Simulation summary

Crystal  Symmetry  System  Functional  Work function [eV]  measured
Nb5Si3  I4/mcm  (310) surface  DFT (PBEsol)  4.09  -
Zr$_{2}$NiAs (012) surface  P2$_{1}$/m, #11  no spin  r2SCAN meta-GGA  3.71  -
Mg$_{4}$Ag$_{2}$Ga$_{5}$ (10$\bar{1}$) surface  P2/m, #10  -  r2SCAN meta-GGA  4.32  -
Sc$_{4}$Te$_{5}$ (101) surface  C2/m, #12  -  r2SCAN meta-GGA  3.87  -
FeSi-type PdAl (100) surface  -  -  r2SCAN meta-GGA  4.37  -
ω-WB$_{2}$ (10$\bar{1}$2) surface  -  -  r2SCAN meta-GGA  4.70  -
V2Mo2C3  C2/m  (31-1) surface  r2SCAN meta-GGA  4.21  -
FeSi-type RuGe (100) surface  -  -  r2SCAN meta-GGA  4.60  -
VRh$_{2}$Be (211) surface  Fm$\bar{3}$m, #225  -  r2SCAN meta-GGA  4.32  -
C15 HfW$_{2}$ (331) surface  -  -  r2SCAN meta-GGA  3.80  -
PtBiSb  P213  (100) surface  r2SCAN meta-GGA  4.46  -
Ni$_{2}$V$_{4}$O$_{9}$ (012) surface  P$\bar{1}$, #2  -  r2SCAN meta-GGA  4.41  -
LaGe (210) surface  Pnma, #62  -  r2SCAN meta-GGA  3.19  -
LiRhAl2  Fm-3m  (331) surface  r2SCAN+rVV10  3.99  -
Pd4Se  P-421c  (210) surface  r2SCAN+rVV10  4.98  -
HfCuSi (112) surface  Pnma, #62  -  r2SCAN meta-GGA  4.32  -
Nb$_{3}$Ga (110) surface  P4$_{2}$/n, #86  -  DFT (PBEsol)  4.12  -
ZrPdZn (11$\bar{2}$3) surface  P6$_{3}$/mmc, #194  -  r2SCAN meta-GGA  3.82  -
La$_{3}$PBr$_{3}$ (110) surface  I4$_{1}$32, #214  -  r2SCAN meta-GGA  2.62  -
BaGaN (110) surface  C2/m, #12  -  r2SCAN meta-GGA  1.89  -
Th (311) surface  Fm$\bar{3}$m, #225  -  r2SCAN+rVV10  3.40  Th (Fm-3m): work function = 3.4 eV (Richardson-Dushman fit, thermionic emission)
ZrCuSn$_{2}$ (112) surface  P4/nmm, #129  -  r2SCAN meta-GGA  4.40  -
Ag$_{6}$Au$_{3}$Cd$_{2}$ (103) surface  P$\bar{1}$, #2  -  r2SCAN meta-GGA  4.55  -
(1 1 -4)-oriented AuCo2Te4 surface  C2/m, No. 12  spin-restricted  r2SCAN+rVV10  4.92  -